Relaxed structures from a DFT study of Ca on Ga's site next to Mg on Ga's site in GaN (P63mc)

They can include metastable forms and reference structures, such as a clean host or a free molecule. Learned potentials proposed many of the starting structures, and made any amorphous part.

A periodic cell (CaGa148MgN150, charge -1, net moment 1 μB), relaxed in r2SCAN:
300
Lattice="15.919 0 0 -7.9595 13.7863 0 0 0 15.5531" pbc="T T T"
Ga -0.005 1.836 -0.001
Ga 3.171 1.849 0.005
Ga 12.736 1.837 0.002
Ga 9.56 1.854 0.005
Ga -1.6 4.592 -0.001
Ga 1.598 4.568 0.005
Ga 4.778 4.593 -0.001
Ga 7.959 4.595 -0.001
Ga 11.134 4.579 0.005
Ga 0.036 7.256 0.029
Ga 6.37 7.351 -0.001
Ga 1.693 10.126 0.029
Ga 4.802 10.118 0.005
Ga 7.943 10.115 0.005
Ga 3.183 12.875 -0.001
Ga 6.366 12.872 -0.001
N -0.002 1.837 1.954
N 3.179 1.84 1.959
N 6.367 1.839 1.952
N 9.554 1.842 1.959
N 12.736 1.837 1.956
N -1.594 4.593 1.956
N 1.593 4.589 1.959
N 4.775 4.595 1.954
N 7.959 4.595 1.954
N 11.141 4.591 1.959
N -3.189 7.347 1.955
N 0.003 7.337 1.974
N 3.185 7.352 1.955
N 6.368 7.353 1.954
N 9.55 7.352 1.952
N -4.781 10.109 1.954
N 1.607 10.114 1.974
N 4.781 10.112 1.959
N 7.956 10.112 1.959
N -6.37 12.868 1.953
N -3.186 12.872 1.954
N 0.003 12.874 1.955
N 3.185 12.87 1.956
N 6.367 12.869 1.954
N -1.581 10.103 2.108
Ga 1.59 0.917 2.592
Ga 4.775 0.917 2.591
Ga 7.959 0.92 2.592
Ga 11.143 0.92 2.594
Ga 14.327 0.919 2.594
Ga -0.003 3.675 2.594
Ga 3.185 3.674 2.597
Ga 6.368 3.675 2.59
Ga 9.55 3.677 2.597
Ga 12.734 3.675 2.594
Ga -1.6 6.433 2.599
Ga 1.598 6.427 2.604
Ga 4.778 6.432 2.592
Ga 7.961 6.434 2.59
Ga 11.142 6.433 2.592
Ga -3.177 9.195 2.605
Ga 0.002 9.19 2.624
Ga 3.192 9.189 2.604
Ga 6.37 9.19 2.597
Ga 9.553 9.192 2.591
Ga -4.772 11.946 2.587
Ga -1.592 11.94 2.605
Ga 7.96 11.95 2.592
Ga 1.588 11.955 2.599
Ga 4.776 11.951 2.594
N 1.59 0.919 4.546
N 4.774 0.922 4.546
N 7.961 0.923 4.547
N 11.144 0.92 4.546
N 14.327 0.919 4.547
N -0.001 3.674 4.546
N 3.185 3.676 4.548
N 6.367 3.677 4.544
N 9.55 3.677 4.549
N 12.734 3.675 4.546
N 4.778 6.432 4.544
N 7.958 6.433 4.544
N 11.14 6.43 4.547
N 6.368 9.189 4.548
N 9.547 9.19 4.546
N -4.776 11.948 4.546
N 4.777 11.949 4.546
N 7.958 11.949 4.546
N -1.593 6.433 4.554
N 1.595 6.429 4.554
N -3.198 9.182 4.569
N 0.019 9.18 4.578
N 3.19 9.19 4.554
N 1.592 11.948 4.554
N -1.592 11.964 4.569
Ga -0.001 1.837 5.186
Ga 3.183 1.837 5.184
Ga 6.367 1.838 5.183
Ga 9.551 1.839 5.185
Ga 12.735 1.838 5.186
Ga -1.593 4.594 5.185
Ga 1.592 4.591 5.187
Ga 4.777 4.595 5.185
Ga 7.958 4.596 5.185
Ga 11.142 4.595 5.185
Ga 0.003 7.349 5.2
Ga -3.189 7.352 5.192
Ga 3.187 7.35 5.187
Ga 6.368 7.352 5.185
Ga 9.551 7.352 5.183
Ga -4.778 10.109 5.189
Ga -1.591 10.109 5.17
Ga 1.596 10.109 5.2
Ga 4.779 10.112 5.187
Ga 7.96 10.11 5.184
Ga -6.367 12.866 5.182
Ga -3.184 12.869 5.189
Ga -0.002 12.871 5.192
Ga 3.184 12.868 5.185
Ga 6.368 12.868 5.186
N -0.001 1.838 7.138
N 3.182 1.838 7.135
N 6.367 1.841 7.134
N 9.552 1.839 7.136
N 12.735 1.838 7.137
N -1.592 4.59 7.134
N 1.591 4.591 7.136
N 4.776 4.595 7.137
N 7.959 4.596 7.137
N 11.143 4.594 7.136
N -3.187 7.35 7.142
N 3.188 7.35 7.134
N 6.368 7.352 7.137
N 9.549 7.351 7.134
N -4.78 10.111 7.141
N -1.59 10.109 7.136
N 4.779 10.112 7.136
N 7.958 10.111 7.135
N -6.371 12.869 7.134
N -3.187 12.87 7.141
N 0 12.871 7.142
N 3.188 12.87 7.134
N 6.367 12.868 7.138
N 0.001 7.351 7.151
N 1.593 10.109 7.151
Ga 1.591 0.919 7.776
Ga 4.775 0.921 7.774
Ga 7.959 0.921 7.776
Ga 11.143 0.919 7.777
Ga 14.326 0.919 7.778
Ga -0.001 3.676 7.779
Ga 3.184 3.675 7.776
Ga 6.367 3.676 7.778
Ga 9.551 3.676 7.776
Ga 12.735 3.676 7.777
Ga -1.595 6.429 7.773
Ga 1.596 6.431 7.775
Ga 4.777 6.433 7.779
Ga 7.96 6.434 7.778
Ga 11.141 6.433 7.776
Ga -3.181 9.193 7.778
Ga -0.006 9.194 7.8
Ga 3.188 9.188 7.775
Ga 6.368 9.191 7.776
Ga 9.549 9.19 7.774
Ga -4.779 11.95 7.773
Ga -1.593 11.944 7.778
Ga 4.775 11.949 7.779
Ga 7.959 11.949 7.776
Ga 1.594 11.953 7.773
N 1.59 0.92 9.728
N 4.775 0.928 9.721
N 7.959 0.927 9.724
N 11.144 0.922 9.727
N 14.326 0.919 9.73
N -0.001 3.676 9.73
N 3.186 3.675 9.726
N 6.368 3.677 9.729
N 9.55 3.677 9.727
N 12.733 3.674 9.727
N -1.6 6.422 9.713
N 1.605 6.424 9.717
N 4.779 6.431 9.73
N 7.959 6.433 9.729
N 11.136 6.43 9.724
N -3.189 9.191 9.729
N 3.198 9.184 9.717
N 6.37 9.189 9.726
N 9.543 9.187 9.721
N 4.775 11.949 9.73
N 7.957 11.949 9.728
N -4.784 11.952 9.719
N -1.595 11.952 9.729
N 1.598 11.961 9.713
N -0.004 9.193 9.762
Ga -0.001 1.839 10.37
Ga 3.183 1.839 10.368
Ga 6.367 1.838 10.37
Ga 9.551 1.839 10.368
Ga 12.733 1.839 10.37
Ga -1.595 4.594 10.374
Ga 1.594 4.592 10.37
Ga 4.776 4.594 10.369
Ga 7.959 4.595 10.369
Ga 11.142 4.595 10.368
Ga -3.184 7.347 10.358
Ga 0 7.323 10.364
Ga 3.184 7.352 10.369
Ga 6.368 7.353 10.369
Ga 9.551 7.353 10.37
Ga -4.786 10.113 10.357
Ga -1.612 10.121 10.417
Ga 1.617 10.124 10.364
Ga 4.779 10.109 10.37
Ga 7.958 10.11 10.368
Ga -6.37 12.868 10.37
Ga -3.192 12.874 10.357
Ga 0.005 12.87 10.358
Ga 3.183 12.87 10.374
Ga 6.366 12.867 10.37
N -0.003 1.836 12.322
N 3.178 1.841 12.317
N 6.367 1.84 12.322
N 9.554 1.845 12.318
N 12.735 1.838 12.321
N -1.605 4.572 12.324
N 1.604 4.568 12.318
N 4.778 4.594 12.322
N 7.959 4.595 12.321
N 11.139 4.59 12.318
N 0.004 7.228 12.274
N -3.189 7.329 12.298
N 3.188 7.35 12.322
N 6.37 7.351 12.322
N 9.549 7.352 12.322
N -4.824 10.123 12.294
N 4.805 10.113 12.318
N 7.954 10.113 12.317
N 1.702 10.168 12.274
N -6.377 12.872 12.321
N -3.219 12.902 12.294
N 0.017 12.883 12.299
N 3.198 12.889 12.324
N 6.368 12.87 12.322
N -1.678 10.159 12.364
Mg 0.042 9.166 12.807
Ga -1.586 6.425 12.947
Ga 1.588 6.414 12.943
Ga -3.245 9.178 12.934
Ga 3.198 9.204 12.943
Ga 1.602 11.947 12.947
Ga -1.612 12.007 12.934
Ga 1.59 0.92 12.96
Ga 4.767 0.929 12.964
Ga 7.964 0.921 12.96
Ga 11.144 0.927 12.961
Ga 14.325 0.92 12.959
Ga -0.002 3.676 12.956
Ga 3.188 3.67 12.96
Ga 6.369 3.676 12.961
Ga 9.55 3.677 12.961
Ga 12.729 3.672 12.961
Ga 4.776 6.433 12.959
Ga 7.96 6.432 12.961
Ga 11.144 6.429 12.96
Ga 6.375 9.19 12.96
Ga 9.539 9.193 12.964
Ga -4.779 11.95 12.953
Ga 4.775 11.949 12.956
Ga 7.957 11.948 12.96
N 0.348 8.989 14.844
N -3.407 9.068 14.833
N -1.597 12.202 14.833
N 1.585 0.923 14.915
N 11.146 0.925 14.917
N 14.324 0.92 14.913
N 4.75 0.968 14.914
N 7.983 0.969 14.912
N -0.004 3.674 14.915
N 3.187 3.678 14.914
N 6.368 3.683 14.914
N 9.548 3.678 14.913
N 12.731 3.671 14.917
N -1.596 6.433 14.917
N 1.63 6.389 14.908
N 4.784 6.428 14.914
N 7.954 6.43 14.914
N 11.112 6.388 14.912
N 3.242 9.18 14.908
N 6.367 9.187 14.914
N 9.496 9.188 14.914
N -4.781 11.951 14.911
N 1.59 11.952 14.917
N 4.776 11.952 14.915
N 7.953 11.952 14.915
Ca -1.516 10.066 15.398
Ga 6.366 1.842 15.546
Ga -3.23 7.327 15.545
Ga 9.547 7.352 15.546
Ga -4.816 10.096 15.545
Ga -6.368 12.867 15.55
Ga -3.192 12.909 15.545
Ga -0.001 12.919 15.545
Ga 3.197 7.345 15.55

A periodic cell (CaGa148MgN150, charge -2), relaxed in r2SCAN:
300
Lattice="15.919 0 0 -7.9595 13.7863 0 0 0 15.5531" pbc="T T T"
Ga 6.377 1.836 0.003
Ga 9.548 1.838 0.003
Ga 12.735 1.822 -0.001
Ga -1.578 4.603 -0.001
Ga 4.77 4.598 0.002
Ga 7.959 4.596 0.003
Ga 11.149 4.592 0.002
Ga -3.185 7.355 0.002
Ga 3.186 7.356 0.003
Ga 6.366 7.353 0.001
Ga 9.55 7.352 0.002
Ga -4.77 10.102 0.003
Ga -1.593 10.108 0
Ga 1.591 10.11 -0.001
Ga 4.773 10.106 0.003
Ga 7.954 10.113 0.002
Ga 0 12.868 0
N -0.229 1.97 1.929
N 3.435 1.983 1.853
N -6.369 12.576 1.853
N -3.185 12.867 1.95
N 6.43 1.842 1.953
N 9.547 1.841 1.955
N 12.667 1.84 1.953
N 1.591 4.602 1.955
N 4.808 4.648 1.952
N 7.964 4.6 1.954
N 11.135 4.6 1.955
N -1.628 4.652 1.953
N 9.549 7.345 1.954
N -3.189 7.354 1.955
N 0 7.361 1.955
N 3.183 7.361 1.958
N 6.368 7.352 1.953
N -4.749 10.053 1.953
N -1.588 10.109 1.955
N 1.59 10.11 1.953
N 4.767 10.106 1.958
N 7.929 10.055 1.952
N 0.002 12.864 1.955
N 3.176 12.863 1.955
N 6.361 12.863 1.955
Ca 1.595 0.916 2.509
Ga 4.819 0.943 2.577
Ga 7.978 0.916 2.597
Ga 11.125 0.917 2.595
Ga 14.294 0.953 2.583
Ga -0.046 3.687 2.583
Ga 3.217 3.707 2.573
Ga 6.368 3.679 2.582
Ga 9.552 3.676 2.589
Ga 12.737 3.674 2.578
Ga -1.6 6.45 2.594
Ga 1.589 6.428 2.588
Ga 7.958 6.434 2.59
Ga 11.143 6.433 2.589
Ga 4.78 6.452 2.595
Ga -3.173 9.175 2.597
Ga 0.002 9.192 2.591
Ga 3.179 9.193 2.594
Ga 6.353 9.177 2.595
Ga 9.549 9.188 2.582
Ga -4.775 11.897 2.577
Ga 1.591 11.945 2.591
Ga 7.949 11.903 2.573
Ga -1.598 11.951 2.588
Ga 4.779 11.952 2.588
N 4.78 0.922 4.545
N 3.186 3.683 4.545
N 6.367 3.678 4.544
N 9.548 3.677 4.547
N 12.732 3.678 4.545
N 1.591 6.439 4.548
N 7.957 6.435 4.547
N 11.141 6.435 4.547
N -0.001 9.194 4.547
N 3.179 9.193 4.549
N 9.549 9.19 4.544
N -4.776 11.942 4.545
N -1.594 11.948 4.545
N 1.588 11.947 4.547
N 4.77 11.945 4.548
N 7.954 11.942 4.545
N 7.961 0.917 4.553
N 11.131 0.917 4.553
N 14.305 0.914 4.564
N -0.007 3.696 4.564
N -1.596 6.444 4.553
N 4.775 6.44 4.552
N -3.182 9.19 4.553
N 6.361 9.187 4.552
N 1.59 0.92 4.769
Ga -0.01 1.843 5.195
Ga 3.181 1.841 5.21
Ga 6.364 1.838 5.182
Ga 9.549 1.839 5.187
Ga 12.73 1.837 5.185
Ga -1.594 4.599 5.185
Ga 1.588 4.592 5.18
Ga 4.771 4.596 5.18
Ga 7.957 4.595 5.181
Ga 11.144 4.595 5.179
Ga -3.186 7.354 5.187
Ga -0.001 7.353 5.183
Ga 3.18 7.354 5.183
Ga 6.366 7.353 5.188
Ga 9.55 7.354 5.181
Ga -4.778 10.112 5.182
Ga -1.593 10.112 5.183
Ga 1.589 10.111 5.185
Ga 4.773 10.112 5.183
Ga 7.956 10.113 5.18
Ga -6.372 12.867 5.21
Ga -3.193 12.872 5.176
Ga -0.003 12.866 5.183
Ga 3.182 12.867 5.183
Ga 6.368 12.871 5.18
N 6.371 1.839 7.138
N 9.548 1.84 7.141
N 12.724 1.84 7.143
N -1.6 4.603 7.143
N 1.592 4.598 7.143
N 4.778 4.601 7.138
N 7.959 4.597 7.136
N 11.138 4.598 7.135
N -3.188 7.354 7.141
N -0.002 7.356 7.138
N 3.183 7.355 7.138
N 6.367 7.352 7.141
N 9.549 7.352 7.136
N -4.776 10.105 7.138
N -1.592 10.11 7.138
N 1.59 10.111 7.14
N 4.772 10.109 7.138
N 7.955 10.104 7.138
N -3.186 12.868 7.138
N -0.001 12.867 7.138
N 3.179 12.866 7.138
N 6.365 12.865 7.143
N -0.025 1.852 7.167
N 3.204 1.852 7.173
N -6.37 12.842 7.173
Ga 1.586 0.922 7.746
Ga 4.779 0.92 7.784
Ga 7.958 0.92 7.775
Ga 11.14 0.919 7.776
Ga 14.321 0.922 7.784
Ga -0.006 3.679 7.784
Ga 3.186 3.682 7.785
Ga 6.366 3.677 7.773
Ga 9.55 3.678 7.776
Ga 12.731 3.678 7.774
Ga -1.594 6.436 7.776
Ga 1.59 6.433 7.774
Ga 4.774 6.435 7.775
Ga 7.959 6.433 7.776
Ga 11.14 6.433 7.776
Ga -3.185 9.191 7.775
Ga -0.002 9.191 7.778
Ga 3.182 9.191 7.777
Ga 6.365 9.191 7.776
Ga 9.549 9.191 7.773
Ga -4.776 11.944 7.784
Ga -1.595 11.95 7.773
Ga 1.59 11.949 7.778
Ga 4.774 11.949 7.774
Ga 7.955 11.943 7.785
N 1.589 0.92 9.718
N 4.78 0.917 9.735
N 7.96 0.918 9.728
N 11.138 0.917 9.727
N 14.322 0.919 9.736
N -0.003 3.68 9.736
N 3.186 3.682 9.734
N 6.369 3.678 9.726
N 9.55 3.677 9.729
N 12.729 3.679 9.724
N -1.593 6.438 9.727
N 1.59 6.44 9.724
N 4.775 6.436 9.728
N 7.959 6.433 9.73
N 11.141 6.434 9.729
N -3.183 9.19 9.728
N -0.001 9.192 9.73
N 3.182 9.192 9.73
N 6.364 9.19 9.728
N 9.55 9.188 9.726
N -4.772 11.944 9.735
N -1.589 11.946 9.726
N 1.59 11.947 9.73
N 4.769 11.945 9.724
N 7.955 11.943 9.734
Ga 0.004 1.835 10.383
Ga 3.177 1.836 10.366
Ga 6.369 1.84 10.368
Ga 9.551 1.838 10.37
Ga 12.732 1.841 10.367
Ga -1.596 4.596 10.367
Ga 1.59 4.6 10.365
Ga 4.776 4.597 10.369
Ga 7.958 4.595 10.371
Ga 11.143 4.595 10.372
Ga -3.185 7.352 10.37
Ga -0.001 7.352 10.371
Ga 3.181 7.353 10.37
Ga 6.366 7.353 10.369
Ga 9.55 7.353 10.371
Ga -4.777 10.107 10.368
Ga -1.593 10.11 10.369
Ga 1.591 10.11 10.371
Ga 4.774 10.111 10.37
Ga 7.958 10.108 10.369
Ga -6.37 12.874 10.366
Ga -3.182 12.865 10.367
Ga -0.001 12.867 10.369
Ga 3.183 12.868 10.371
Ga 6.363 12.865 10.365
N 0.003 1.836 12.336
N 3.188 1.839 12.313
N 6.376 1.843 12.313
N 9.549 1.84 12.318
N 12.722 1.845 12.306
N -1.605 4.603 12.306
N 1.597 4.607 12.301
N 4.783 4.6 12.315
N 7.96 4.596 12.322
N 11.14 4.597 12.322
N -3.187 7.353 12.318
N -0.001 7.353 12.321
N 3.184 7.355 12.319
N 6.368 7.352 12.319
N 9.55 7.351 12.322
N -4.776 10.1 12.313
N -1.592 10.109 12.32
N 1.591 10.11 12.322
N 4.773 10.108 12.319
N 7.958 10.1 12.315
N -6.367 12.862 12.313
N -3.177 12.863 12.31
N 0 12.867 12.32
N 3.182 12.867 12.321
N 6.359 12.855 12.301
Ga 4.781 0.918 12.949
Ga 3.18 3.682 12.948
Ga -4.772 11.943 12.949
Ga 7.952 11.948 12.948
Ga 1.604 0.911 13.007
Ga 7.96 0.92 12.962
Ga 11.144 0.922 12.966
Ga 14.309 0.909 12.964
Ga -0.001 3.696 12.964
Ga 6.366 3.676 12.964
Ga 9.552 3.676 12.964
Ga 12.738 3.674 12.966
Ga -1.594 6.43 12.966
Ga 1.592 6.431 12.968
Ga 4.774 6.434 12.962
Ga 7.958 6.434 12.963
Ga 11.143 6.433 12.964
Ga -3.185 9.189 12.962
Ga -0.001 9.189 12.964
Ga 3.184 9.19 12.964
Ga 6.366 9.191 12.962
Ga 9.55 9.191 12.964
Ga -1.593 11.948 12.964
Ga 1.593 11.949 12.964
Ga 4.777 11.948 12.968
N 1.678 0.869 14.934
N 4.824 0.907 14.882
N 7.966 0.917 14.91
N 11.117 0.917 14.911
N 14.226 0.862 14.862
N 3.188 3.703 14.884
N 6.369 3.678 14.915
N 9.549 3.678 14.915
N 12.733 3.677 14.915
N -0.001 3.792 14.862
N 4.778 6.44 14.911
N 7.958 6.434 14.914
N 11.14 6.434 14.915
N -1.604 6.456 14.911
N 1.602 6.458 14.915
N -3.179 9.186 14.91
N 0 9.193 14.914
N 3.182 9.191 14.914
N 6.363 9.185 14.911
N 9.55 9.188 14.915
N -4.742 11.912 14.882
N -1.584 11.943 14.914
N 1.589 11.946 14.914
N 4.76 11.926 14.915
N 7.938 11.931 14.884
Mg -0.04 1.86 15.501
Ga 3.232 1.85 15.523
Ga 1.579 4.598 15.544
Ga -6.355 12.819 15.523
Ga -3.187 12.868 15.543
Ga 6.358 12.876 15.544
Ga -0.002 7.35 15.551
Ga 3.185 12.869 15.551
